DFT results

[r2SCAN meta-GGA] MoGe2 (Pnma): αV/3 at room temperature (r2SCAN, full QHA) = 8.1 10⁻⁶/K, percentage of the positive CTE contribution offset by negative-Grüneisen modes at room temperature (r2SCAN) = 0.00 %